Calculated properties

With r²SCAN, we obtain for Y7AlN8 (space group Cm) a mean distance d_avg of the 4 nearest atoms from the Y site of 2.322 angstrom.

With GGA-PBEsol, we obtain for YGa2N3 (space group Cm) a mean distance d_avg of the 4 nearest atoms from the Y site of 2.190 angstrom.